Calculated properties

With DFT-PBEsol, we obtain for full-Heusler LuPd$_2$Sn (strained +1.5% in shear between [001] and [110]) a density of states within about 0.2 eV of the Fermi level of 0.435 states/eV per atom, a mean Fermi velocity of 5.694 10⁵ m/s, a Drude plasma energy (mean over directions) of 4.753 eV, a resistivity times mean free path, ρλ (mean over directions) of 13.69 10⁻¹⁶ Ω m², an energy relative to the unstrained cell of 0.577 meV/atom and a shear stress of 0.673 GPa.

Calculations on GaSnSb (#164) (-1.5% strain applied along the [1$\bar{1}$00] axis) with DFT (LDA) yield a density of states within about 0.2 eV of the Fermi level of 0.027 states/eV per atom, an energy relative to the unstrained cell of 1.579 meV/atom and a uniaxial stress, positive in tension of -1.117 GPa.

Calculations on ScPt3Al2 (P4/mmm) with DFT-r2SCAN yield a density of states within about 0.2 eV of the Fermi level of 0.390 states/eV per atom, a Drude plasma energy (mean over directions) of 6.421 eV, a Drude plasma energy (in the basal plane) of 7.093 eV, a Drude plasma energy (along c) of 4.805 eV, a resistivity times mean free path, ρλ (mean over directions) of 10.06 10⁻¹⁶ Ω m² and a resistivity times mean free path, ρλ (in the basal plane) of 8.017 10⁻¹⁶ Ω m².

With vdW-DF-cx, we obtain for Hf3Si2 (P4/mbm) (-0.5% biaxial strain in the (001) plane) a density of states within about 0.2 eV of the Fermi level of 0.710 states/eV per atom, an energy relative to the unstrained cell of 0.623 meV/atom and a mean in-plane stress, positive in tension of -1.238 GPa.

With DFT-HSE06, we obtain for AuPd (#141) (at the lattice parameters of AuCu) a density of states within about 0.2 eV of the Fermi level of 0.268 states/eV per atom and a mean Fermi velocity of 6.811 10⁵ m/s.

With DFT-r2SCAN, we obtain for Y$_2$CuTe (#160) a density of states within about 0.2 eV of the Fermi level of 0.743 states/eV per atom, a mean Fermi velocity of 2.940 10⁵ m/s, a Drude plasma energy (mean over directions) of 3.000 eV, a Drude plasma energy (in the basal plane) of 2.825 eV, a Drude plasma energy (along c) of 3.322 eV and a resistivity times mean free path, ρλ (mean over directions) of 19.49 10⁻¹⁶ Ω m².

With DFT (LDA), we obtain for Fe$_3$Se (#63) a density of states within about 0.2 eV of the Fermi level of 0.918 states/eV per atom, a spin polarisation near the Fermi level of -43.92 % and a largest spin moment on one atom of 2.781 μB.

With r²SCAN+D3(BJ)-ATM, we obtain for A15 Nb3Sn (Pm-3n) (+1.6% uniaxial strain along [001], other dimensions held) a density of states within about 0.2 eV of the Fermi level of 1.282 states/eV per atom, an energy relative to the unstrained cell of 2.260 meV/atom and a uniaxial stress, positive in tension of 3.104 GPa.